Simulation summary

amorphous InGaZnO₄ cooled from the melt at 3 K/ps, O atom (neighbours Zn at 2.06 Å (which has 4 O), In at 2.11 Å (6 O), In at 2.23 Å (6 O), In at 2.29 Å (6 O)), defect-free, quenched sample 8, 1 eV broadening, energy scale calibrated to ZnO's measured peak
functional: r2SCAN with half a core hole
remark: not checked against measurements; a learned potential made the glass
O K-edge XAS peak cross-section (1st of 2 peaks): 1.17 Mb
peak absorption cross section at the oxygen K edge (2nd peak out of 2): 0.92 Mb

amorphous In-Ga-Zn oxide (In:Ga:Zn = 1:3:2), O atom (neighbours Ga at 1.80 Å (which has 5 O), Zn at 2.00 Å (5 O), In at 2.12 Å (5 O); 3.04 Å from the defect) at an O vacancy (charge +2; the missing O was bonded to 2 Ga and 1 Zn; nearest metals Ga at 1.9 Å, Zn at 2.1 Å, Ga at 2.6 Å, Ga at 3.2 Å and Zn at 3.3 Å), 1 eV broadening, energy scale calibrated to ZnO's measured peak
functional: r2SCAN with a full core hole
remark: not checked against measurements; a learned potential made the glass
O K-edge XAS peak cross-section (1st of 2 peaks): 0.89 Mb
peak absorption cross section at the oxygen K edge (2nd peak out of 2): 0.79 Mb